compound  system  functional  remark  activation barrier from the adsorbed reactant [eV]
the reaction MoCp(CO)2(NO)* → MoCp(CO)2* + NO* on Mo(110) precovered with 1.7 (Cp) per nm²  1.75 nm² cell  RPBE//rev-vdW-DF2  an adsorbed state may be short-lived; it may split as it lands; the barrier may be too high, as the path starts above the reactants' lowest state  0.71
CH$_2$C* → CHC* + H* on Ru(10$\bar{1}$1)  -  RPBE//rev-vdW-DF2  -  0.46